Calculated properties

Task: estimate the DFT-r2SCAN result for silicon-terminated MnP-type NiSi(001) with an atomically flat, uncontaminated surface (termination whose next layer down is (Ni) at a depth of 0.59 Å, minimal surface unit cell) (remark: the bare face reconstructs in a wider cell).
Answer: top interlayer relaxation Δd12 (negative = contraction) -23.7 %

Task: estimate the DFT-r2SCAN result for Si-terminated fluorite CoSi2(111) with a flat, clean surface (termination whose next layer down is (Si) at a depth of 1.53 Å, minimal surface unit cell).
Answer: top interlayer relaxation Δd12 (negative = contraction) -8.0 %

Task: estimate the DFT-r2SCAN result for ruthenium-terminated CsCl-type RuAl(111) with an atomically flat, uncontaminated surface (1×1 lateral periodicity).
Answer: top interlayer relaxation Δd12 (negative = contraction) -16.9 %

Q: What does DFT-r2SCAN give for smooth, clean C40-VSi₂(10-11) surface, Si-terminated (termination whose next layer down is (Si) at a depth of 0.60 Å, minimal surface unit cell)?
A: The top interlayer relaxation Δd12 (negative = contraction) is 3.6 %.

Q: What does DFT-r2SCAN give for clean, flat fcc Cu(111) surface (cell cross-section parallel to the surface: 89 Å²)?
A: The top interlayer relaxation Δd12 (negative = contraction) is -1.1 %.

Q: What does DFT-r2SCAN give for Si-terminated C54 TiSi2(111) with a flat, clean surface (cut with its top layer 0.28 Å above the next (Si) layer, primitive surface cell, with a the shortest axis and c the longest)?
A: The top interlayer relaxation Δd12 (negative = contraction) is 21.1 %.

Task: estimate the DFT-r2SCAN result for Ni-terminated fluorite NiSi2(100) with a flat, clean surface (1×1 lateral periodicity).
Answer: top interlayer relaxation Δd12 (negative = contraction) -16.5 %

Task: estimate the DFT-r2SCAN result for clean, flat fcc Ir(110) surface (cell cross-section parallel to the surface: 125 Å²).
Answer: top interlayer relaxation Δd12 (negative = contraction) -13.9 %

Task: estimate the DFT-r2SCAN result for Al-terminated Cmmm Al2Ti(010) with a flat, clean surface (cut with its top layer 1.89 Å above the next (Ti) layer, primitive surface cell, with the a axis shorter than b).
Answer: top interlayer relaxation Δd12 (negative = contraction) 2.8 %

Task: estimate the DFT-r2SCAN result for Pnma Rh2Si(010) with a flat, clean surface (cell cross-section parallel to the surface: 80 Å²).
Answer: top interlayer relaxation Δd12 (negative = contraction) -1.8 %

Q: What does DFT-r2SCAN give for WSi₂(001)-Si (C11b), flat clean surface (termination whose next layer down is (Si) at a depth of 1.32 Å, minimal surface unit cell)?
A: The top interlayer relaxation Δd12 (negative = contraction) is -3.3 %.

Task: estimate the DFT-r2SCAN result for flat, clean (110) facet of CsCl-structured RhAl (cell cross-section parallel to the surface: 100 Å²).
Answer: top interlayer relaxation Δd12 (negative = contraction) -0.1 %

Q: What does DFT-r2SCAN give for Si-terminated MnP-type IrSi(100) with a flat, clean surface (cut with its top layer 1.00 Å above the next (Ir) layer, primitive surface cell)?
A: The top interlayer relaxation Δd12 (negative = contraction) is -16.4 %.

Q: What does DFT-r2SCAN give for hcp Ru(10-10) with a flat, clean surface (cut with its top layer 1.56 Å above the next, primitive surface cell)?
A: The top interlayer relaxation Δd12 (negative = contraction) is -10.4 %.

Q: What does DFT-r2SCAN give for I4/mmm Al4Ca(100) with a flat, clean surface (primitive surface cell)?
A: The top interlayer relaxation Δd12 (negative = contraction) is 0.3 %.

Q: What does DFT-r2SCAN give for Pnma Ru2Si(010) with a flat, clean surface (1×1 lateral periodicity)?
A: The top interlayer relaxation Δd12 (negative = contraction) is -1.5 %.

Task: estimate the DFT-r2SCAN result for clean, flat fcc Rh(511) surface (1×1 lateral periodicity).
Answer: top interlayer relaxation Δd12 (negative = contraction) -7.4 %

Task: estimate the DFT-r2SCAN result for MnP-type PdSi(010) with a flat, clean surface (primitive surface cell).
Answer: top interlayer relaxation Δd12 (negative = contraction) -8.8 %

Task: estimate the DFT-r2SCAN result for Mo-terminated A15 Mo3Al(100) with a flat, clean surface (primitive surface cell).
Answer: top interlayer relaxation Δd12 (negative = contraction) -13.3 %

Task: estimate the DFT-r2SCAN result for Zr₄Al₃(10-10)-Zr (P6/mmm), flat clean surface (termination whose next layer down is (Al) at a depth of 0.79 Å, minimal surface unit cell).
Answer: top interlayer relaxation Δd12 (negative = contraction) -31.8 %

Q: What does DFT-r2SCAN give for flat, clean (110) facet of CsCl-structured IrAl (cell cross-section parallel to the surface: 101 Å²)?
A: The top interlayer relaxation Δd12 (negative = contraction) is 1.0 %.

Q: What does DFT-r2SCAN give for Mo/Si-terminated A15 Mo3Si(100) with a flat, clean surface (1×1 lateral periodicity)?
A: The top interlayer relaxation Δd12 (negative = contraction) is -30.4 %.

Task: estimate the DFT-r2SCAN result for Al/Pd-terminated B20 PdAl(210) with a flat, clean surface (cut with its top layer 0.21 Å above the next (Al/Pd) layer, primitive surface cell).
Answer: top interlayer relaxation Δd12 (negative = contraction) -8.9 %

Q: What does DFT-r2SCAN give for Zr-terminated CuAl2-type Zr2Si(101) with a flat, clean surface (cut with its top layer 0.38 Å above the next (Si) layer, primitive surface cell)?
A: The top interlayer relaxation Δd12 (negative = contraction) is -40.0 %.

Q: What does DFT-r2SCAN give for L12 Al3Li(111) with a flat, clean surface (1×1 lateral periodicity)?
A: The top interlayer relaxation Δd12 (negative = contraction) is 1.1 %.

Task: estimate the DFT-r2SCAN result for flat, clean (001) facet of CrB-structured ZrSi (1×1 lateral periodicity).
Answer: top interlayer relaxation Δd12 (negative = contraction) -2.4 %